Simulation summary

With r2SCAN+rVV10, we obtain for bismuth arsenate (BiAsO₄) in P2₁/m a net magnetization of 0.00 μB/atom.
Calculations on Ca₃Cu₄WO₈ (calcium copper tungsten oxide) in R3̄m with HSE06 yield a net magnetization of 0.00 μB/atom.
With r²SCAN, we obtain for intermetallic La₂Tm₃Ru₂ in I4/mmm (remark: 4f moments left out) a net magnetization of 0.00 μB/atom.
Calculations on WRe in Amm2 with r²SCAN yield a net magnetization of 0.00 μB/atom.
With r²SCAN, we obtain for MgYNdSiO₆ in P2₁ (remark: 4f moments left out) a net magnetization of 0.00 μB/atom.
With r²SCAN, we obtain for Mg₆Hf₁₃N₁₉ (magnesium hafnium nitride) in R3̄ a net magnetization of 0.00 μB/atom.
With r²SCAN, we obtain for chromium monoboride (CrB) in Pnma a net magnetization of 0.00 μB/atom.
Calculations on TaMoN2 in P3m1 with r²SCAN yield a net magnetization of 0.00 μB/atom.